{"compound": "PtGaF6", "space_group": "P-1, #2", "method": "r2SCAN meta-GGA", "gap slope with pressure [meV/GPa]": -13.5, "computed gap slope with log volume [eV]": 0.55, "computed least direct gap slope with log volume [eV]": 0.25, "log moment slope with log volume": -0.06, "hydrostatic bulk modulus [GPa]": 40.8}
{"compound": "Sr6Au(CN2)2N3", "space_group": "P21212, #18", "method": "r2SCAN meta-GGA", "gap slope with pressure [meV/GPa]": -13.9, "computed gap slope with log volume [eV]": 0.86, "computed least direct gap slope with log volume [eV]": 0.68, "hydrostatic bulk modulus [GPa]": 61.9}
{"compound": "MgCdTe2", "space_group": "Cm", "method": "r²SCAN+rVV10", "gap slope with pressure [meV/GPa]": 94.3, "computed gap slope with log volume [eV]": -3.82, "computed least direct gap slope with log volume [eV]": -3.82, "hydrostatic bulk modulus [GPa]": 40.5}
{"compound": "yttrium sesquiselenide", "space_group": "C2/m, #12", "method": "r²SCAN+rVV10", "gap slope with pressure [meV/GPa]": -80.7, "computed gap slope with log volume [eV]": 3.74, "computed least direct gap slope with log volume [eV]": 1.52, "hydrostatic bulk modulus [GPa]": 46.3}
{"compound": "C16H18O6", "space_group": "P-1, #2", "method": "r²SCAN+rVV10", "gap slope with pressure [meV/GPa]": -187, "computed gap slope with log volume [eV]": 2.31, "computed least direct gap slope with log volume [eV]": 1.17, "hydrostatic bulk modulus [GPa]": 12.3}
{"compound": "MgZnS2", "space_group": "P3m1, #156", "method": "r2SCAN meta-GGA", "gap slope with pressure [meV/GPa]": 62.7, "computed gap slope with log volume [eV]": -4.23, "computed least direct gap slope with log volume [eV]": -4.23, "hydrostatic bulk modulus [GPa]": 67.6}
{"compound": "Pr2SnS5", "space_group": "Pbam", "method": "r2SCAN meta-GGA", "remark": "4f levels left out", "gap slope with pressure [meV/GPa]": 6.1, "computed gap slope with log volume [eV]": -0.42, "computed least direct gap slope with log volume [eV]": -1.91, "hydrostatic bulk modulus [GPa]": 69.7}
{"compound": "La3NiFeS7", "space_group": "P63", "method": "r2SCAN meta-GGA", "gap slope with pressure [meV/GPa]": -22.6, "computed gap slope with log volume [eV]": 1.18, "computed least direct gap slope with log volume [eV]": 1.05, "log moment slope with log volume": 0.20, "hydrostatic bulk modulus [GPa]": 52.1}
{"compound": "CsKTe5", "space_group": "Cm, #8", "method": "r²SCAN+rVV10", "gap slope with pressure [meV/GPa]": -143, "computed gap slope with log volume [eV]": 2.59, "computed least direct gap slope with log volume [eV]": 3.30, "hydrostatic bulk modulus [GPa]": 18.0}
{"compound": "MgV2O2(BO3)", "space_group": "Pbam", "method": "r²SCAN+U", "gap slope with pressure [meV/GPa]": 3.7, "computed gap slope with log volume [eV]": -0.65, "computed least direct gap slope with log volume [eV]": -0.76, "log moment slope with log volume": 0.28, "hydrostatic bulk modulus [GPa]": 175}
{"compound": "BaSe", "space_group": "Pm-3m", "experiment": "BaSe (Fm-3m): bulk modulus 39.6 GPa (298 K, isothermal)", "method": "r²SCAN+rVV10", "gap slope with pressure [meV/GPa]": -34.2, "computed gap slope with log volume [eV]": 1.55, "computed least direct gap slope with log volume [eV]": 2.10, "hydrostatic bulk modulus [GPa]": 45.3}
{"compound": "La2Te2S", "space_group": "Ibam, #72", "method": "r²SCAN+rVV10", "gap slope with pressure [meV/GPa]": -76.3, "computed gap slope with log volume [eV]": 3.94, "computed least direct gap slope with log volume [eV]": 5.24, "hydrostatic bulk modulus [GPa]": 51.6}
{"compound": "K2GdF5", "space_group": "Pnma, #62", "method": "r2SCAN meta-GGA", "gap slope with pressure [meV/GPa]": 11.9, "computed gap slope with log volume [eV]": -0.45, "computed least direct gap slope with log volume [eV]": -0.44, "log moment slope with log volume": 0.00, "hydrostatic bulk modulus [GPa]": 38.0}
{"compound": "C4H6N10", "space_group": "P21/c, #14", "method": "r²SCAN+rVV10", "gap slope with pressure [meV/GPa]": -98.6, "computed gap slope with log volume [eV]": 2.11, "computed least direct gap slope with log volume [eV]": 2.25, "hydrostatic bulk modulus [GPa]": 21.4}
{"compound": "M-samarium orthotantalate", "method": "r2SCAN meta-GGA", "remark": "4f levels left out", "gap slope with pressure [meV/GPa]": -0.8, "computed gap slope with log volume [eV]": 0.13, "computed least direct gap slope with log volume [eV]": 0.65, "hydrostatic bulk modulus [GPa]": 154}
{"compound": "Yb2(CN2)3", "space_group": "R-3c, #167", "method": "r2SCAN meta-GGA", "gap slope with pressure [meV/GPa]": 6.8, "computed gap slope with log volume [eV]": -0.42, "computed least direct gap slope with log volume [eV]": -0.30, "log moment slope with log volume": 0.09, "hydrostatic bulk modulus [GPa]": 61.6}
{"compound": "cadmium(II) chromate", "space_group": "C2/m, #12", "method": "r2SCAN meta-GGA", "gap slope with pressure [meV/GPa]": -11.2, "computed gap slope with log volume [eV]": 0.98, "computed least direct gap slope with log volume [eV]": 0.50, "hydrostatic bulk modulus [GPa]": 87.6}
{"compound": "Bi25FeO40", "space_group": "P23", "method": "r²SCAN+U", "gap slope with pressure [meV/GPa]": -4.6, "computed gap slope with log volume [eV]": 0.28, "log moment slope with log volume": 0.01, "hydrostatic bulk modulus [GPa]": 59.8}
{"compound": "C4H20MnN4Te2", "space_group": "C2/c, #15", "method": "r²SCAN+rVV10", "gap slope with pressure [meV/GPa]": -67.6, "computed gap slope with log volume [eV]": 0.92, "computed least direct gap slope with log volume [eV]": 0.44, "log moment slope with log volume": 0.01, "hydrostatic bulk modulus [GPa]": 13.6}
{"compound": "BaCaCoN2", "space_group": "C2/m, #12", "method": "r2SCAN meta-GGA", "gap slope with pressure [meV/GPa]": -25.4, "computed gap slope with log volume [eV]": 1.42, "computed least direct gap slope with log volume [eV]": 0.94, "log moment slope with log volume": 0.49, "hydrostatic bulk modulus [GPa]": 56.0}
{"compound": "AgCu2PSe4", "space_group": "I-42m", "method": "r2SCAN meta-GGA", "gap slope with pressure [meV/GPa]": 49.7, "computed gap slope with log volume [eV]": -3.26, "computed least direct gap slope with log volume [eV]": -3.26, "hydrostatic bulk modulus [GPa]": 65.5}
{"compound": "Pb2MnTeO6", "space_group": "Fm-3m, #225", "method": "r²SCAN+U", "gap slope with pressure [meV/GPa]": -14.9, "computed gap slope with log volume [eV]": 2.08, "computed least direct gap slope with log volume [eV]": 2.08, "log moment slope with log volume": 0.09, "hydrostatic bulk modulus [GPa]": 140}
{"compound": "Ag(NH3)CN", "space_group": "Pbcm", "method": "r²SCAN+rVV10", "gap slope with pressure [meV/GPa]": -116, "computed gap slope with log volume [eV]": 2.31, "computed least direct gap slope with log volume [eV]": 3.91, "hydrostatic bulk modulus [GPa]": 19.9}
{"compound": "perovskite gadolinium orthogallate", "method": "r2SCAN meta-GGA", "gap slope with pressure [meV/GPa]": 56.9, "computed gap slope with log volume [eV]": -11.2, "computed least direct gap slope with log volume [eV]": -11.9, "log moment slope with log volume": 0.02, "hydrostatic bulk modulus [GPa]": 196}